First-principles data

At the r2SCAN+rVV10 level, HfCl4/a-SiO2 (4.1 F nm⁻²) (coverage 0.69 per nm², intact) (remark: not checked against measurements; one small patch, and a learned potential made the glass; the surface is metastable, as it has a lower form) shows an adsorption energy (negative if bound) of -0.62 eV.